Computed values

r²SCAN, with a whole hole predicts that Ca2Ge3O8 in C2/m, no. 12 (element: O, hole: whole) has a first-inflection energy of the oxygen K absorption edge with a full 1s core hole of 533.0 eV, an energy of the first absorption maximum at the oxygen K edge in the full-core-hole (FCH) approximation of 533.6 eV, an absorption cross-section at the first O K-edge peak with a full core hole of 1.212 Mb and an O K-edge XANES main peak position with a full core hole of 533.6 eV.
r²SCAN, with a whole hole predicts that Zr4Zn2O in C2/m, no. 12 (element: O, hole: whole) has a first-inflection energy of the oxygen K absorption edge with a full 1s core hole of 532.5 eV, an energy of the first absorption maximum at the oxygen K edge in the full-core-hole (FCH) approximation of 533.2 eV, an absorption cross-section at the first O K-edge peak with a full core hole of 1.296 Mb and an O K-edge XANES main peak position with a full core hole of 533.2 eV.